Simulation summary

When Ti6GaSn2 (space group P-62m) is calculated with r²SCAN, the density of states within about 0.2 eV of the Fermi level is 0.773 states/eV per atom.

We ran PET-OMat-S+D3(BJ) (machine-learned potential) on geikielite (MgTiO3) (+3% biaxial strain parallel to (11-20), zero out-of-plane strain) and found that its energy relative to the unstrained cell is 20.25 meV/atom and its mean in-plane stress, positive in tension is 9.796 GPa.